{"compound": "amorphous Ga-Zn oxide (Ga:Zn = 5:1)", "system": "O atom (bonded to 3 Ga at 1.79 to 1.91 Å), defect-free, quenched sample 2", "method": "r²SCAN", "remark": "such values missed their lab check; a learned potential made the glass", "quadrupole coupling C_Q of ¹⁷O [MHz]": 5.15, "field-gradient asymmetry η": 0.18}
{"compound": "low-density a-InGaZnO4 (ρ = 5.53 g/cm³)", "system": "O atom (bonded to 2 In, 1 Ga and 1 Zn at 1.81 to 2.42 Å), pristine, quenched model 5", "method": "r2SCAN with semicore states", "remark": "such values missed their lab check; a learned potential made the glass", "quadrupole coupling C_Q of ¹⁷O [MHz]": 2.33}
{"compound": "In-Zn-O in the amorphous phase (In:Zn at. ratio 1:1)", "system": "O atom (bonded to 2 In and 1 Zn; 2.84 Å from the defect) at interstitial H (charge -1; as H on metal; nearest metals Zn at 1.7 Å, In at 1.8 Å, In at 3.1 Å, Zn at 3.1 Å and In at 3.3 Å)", "method": "r²SCAN", "remark": "such values missed their lab check; a learned potential made the glass; usually not the lowest form at this charge; includes a lasting rearrangement of the glass", "quadrupole coupling C_Q of ¹⁷O [MHz]": 5.58, "field-gradient asymmetry η": 0.66}
{"compound": "In-Ga-O in the amorphous phase (In:Ga at. ratio 1:5)", "system": "O atom (bonded to 1 In and 3 Ga at 1.88 to 2.13 Å), pristine, quenched model 1", "method": "r2SCAN with semicore states", "remark": "such values missed their lab check; a learned potential made the glass", "quadrupole coupling C_Q of ¹⁷O [MHz]": -1.40}
{"compound": "In-Ga-Zn oxide (amorphous, 1:3:2 metal atomic ratio)", "system": "O atom (bonded to 1 In, 2 Ga and 1 Zn; 2.60 Å from the defect) at an O vacancy (charge +2; the missing O was bonded to 1 In, 1 Ga and 1 Zn; nearest metals Zn at 1.7 Å, Ga at 2.0 Å, In at 2.3 Å, Ga at 2.6 Å and Ga at 2.8 Å)", "method": "HSE06 on r2SCAN geometries", "remark": "such values missed their lab check; a learned potential made the glass", "quadrupole coupling C_Q of ¹⁷O [MHz]": 5.09}
{"compound": "amorphous Ga-Zn oxide (Ga:Zn = 2:1)", "system": "O atom (bonded to 3 Ga at 1.86 to 1.91 Å) (the lower in coupling of 2 such), defect-free, quenched sample 2", "method": "r²SCAN", "remark": "such values missed their lab check; a learned potential made the glass", "quadrupole coupling C_Q of ¹⁷O [MHz]": 5.28, "field-gradient asymmetry η": 0.41}
{"compound": "In-Ga-O in the amorphous phase (In:Ga at. ratio 1:1)", "system": "O atom (neighbours Ga at 1.81 Å (which has 4 O), In at 2.06 Å (6 O), In at 2.30 Å (6 O); 2.9 Å from the defect) at an O vacancy (charge 0; the missing O was bonded to 1 In and 2 Ga; nearest metals Ga at 1.6 Å, In at 2.2 Å, Ga at 3.1 Å, Ga at 3.7 Å and In at 3.8 Å)", "method": "r²SCAN", "remark": "such values missed their lab check; a learned potential made the glass", "quadrupole coupling C_Q of ¹⁷O [MHz]": 5.74, "field-gradient asymmetry η": 0.60}
{"compound": "amorphous In-Ga-Zn oxide (In:Ga:Zn = 1:3:6)", "system": "O atom (bonded to 2 In and 1 Zn at 1.90 to 2.08 Å), defect-free, quenched sample 1", "method": "LAK on r2SCAN geometries", "remark": "such values missed their lab check; a learned potential made the glass; the sign means little, as η is near 1", "quadrupole coupling C_Q of ¹⁷O [MHz]": 4.19}
{"compound": "In-Ga-Zn oxide (amorphous, 2:1:1 metal atomic ratio)", "system": "O atom (bonded to 1 Ga and 2 Zn; 3.98 Å from the defect) at interstitial H (charge -1; as a hydroxyl; nearest metals In at 2.5 Å, In at 2.7 Å, Zn at 2.7 Å, In at 2.8 Å and Ga at 3.0 Å)", "method": "HSE06 on r2SCAN geometries", "remark": "such values missed their lab check; a learned potential made the glass; metals trap two of the electrons, and in HSE06 such forms are almost never as stable as charge +1; includes a lasting rearrangement of the glass", "quadrupole coupling C_Q of ¹⁷O [MHz]": 5.86}
{"compound": "non-crystalline Ga2O3", "system": "O atom (bonded to 3 Ga at 1.79 to 2.22 Å), pristine, quenched model 2", "method": "r2SCAN with semicore states", "remark": "such values missed their lab check; a learned potential made the glass", "quadrupole coupling C_Q of ¹⁷O [MHz]": 5.76}
{"compound": "amorphous In-Zn oxide (In:Zn = 2:1)", "system": "O atom (bonded to 3 In; 3.74 Å from the defect) at an O vacancy (charge +2; the missing O was bonded to 3 In and 1 Zn; nearest metals Zn at 1.9 Å, In at 2.1 Å, In at 2.4 Å, In at 2.9 Å and In at 3.3 Å)", "method": "HSE06 on r2SCAN geometries", "remark": "such values missed their lab check; a learned potential made the glass; includes a lasting rearrangement of the glass", "quadrupole coupling C_Q of ¹⁷O [MHz]": 4.09}
{"compound": "In-Ga-Zn oxide (amorphous, 5:1:6 metal atomic ratio)", "system": "O atom (bonded to 3 In and 1 Zn at 2.05 to 2.18 Å), pristine, quenched model 1", "method": "r2SCAN with semicore states", "remark": "such values missed their lab check; a learned potential made the glass", "quadrupole coupling C_Q of ¹⁷O [MHz]": -1.74}
{"compound": "In-Ga-Zn oxide (amorphous, 5:1:3 metal atomic ratio)", "system": "O atom (bonded to 2 In, 1 Ga and 1 Zn; 3.90 Å from the defect) at an O vacancy (charge +2; the missing O was bonded to 3 In and 1 Zn; nearest metals In at 2.3 Å, In at 2.3 Å, Zn at 2.6 Å, In at 2.6 Å and In at 3.7 Å)", "method": "LAK on r2SCAN geometries", "remark": "such values missed their lab check; a learned potential made the glass", "quadrupole coupling C_Q of ¹⁷O [MHz]": -2.68}
{"compound": "amorphous In-Ga-Zn oxide (In:Ga:Zn = 3:1:1)", "system": "O atom (bonded to 2 Ga and 1 Zn; 3.48 Å from the defect) at an O vacancy holding one H (charge +1; as H on metal; the missing O was bonded to 2 In and 2 Zn; nearest metals Zn at 1.8 Å, In at 2.2 Å, Zn at 2.6 Å, In at 3.1 Å and Ga at 3.1 Å)", "method": "r²SCAN", "remark": "such values missed their lab check; a learned potential made the glass", "quadrupole coupling C_Q of ¹⁷O [MHz]": 4.95, "field-gradient asymmetry η": 0.23}
{"compound": "In-Ga-Zn oxide (amorphous, 3:1:2 metal atomic ratio)", "system": "O atom (bonded to 2 In, 1 Ga and 1 Zn; 2.67 Å from the defect) at interstitial H (charge -1; as H on metal; nearest metals Zn at 1.7 Å, Zn at 1.7 Å, In at 3.0 Å, In at 3.2 Å and Ga at 3.3 Å)", "method": "r²SCAN", "remark": "such values missed their lab check; a learned potential made the glass; the structure isn't a minimum in HSE06; usually not the lowest form at this charge; includes a lasting rearrangement of the glass", "quadrupole coupling C_Q of ¹⁷O [MHz]": 3.60, "field-gradient asymmetry η": 0.30}
{"compound": "In-Ga-Zn oxide (amorphous, 4:1:1 metal atomic ratio)", "system": "O atom (of a hydroxyl; neighbours Zn at 1.99 Å (which has 5 O), Ga at 2.07 Å (5 O), In at 2.24 Å (6 O); H at 1.025 Å; 1.03 Å from the defect) at interstitial H (charge +1; as a hydroxyl; nearest metals Zn at 2.3 Å, In at 2.6 Å, Ga at 2.7 Å, In at 2.7 Å and In at 2.9 Å)", "method": "HSE06 on r2SCAN geometries", "remark": "such values missed their lab check; a learned potential made the glass; includes a lasting rearrangement of the glass", "quadrupole coupling C_Q of ¹⁷O [MHz]": -2.89, "field-gradient asymmetry η": 0.73}